Simulation summary

wurtzite GaN [P6₃mc], lithium replacing gallium, charge 0, spin 1, about Cs symmetry, nucleus: Ga with 4 N at 1.89 to 1.97 Å, 3.86 Å from the atom with the most spin, mean of 2 alike by DD-PBE0 on HSE06 geometries → nuclear quadrupole coupling constant (NQCC) of gallium-69 -17.5 MHz, N↑ − N↓ in the atom's Voronoi cell -0.002 electrons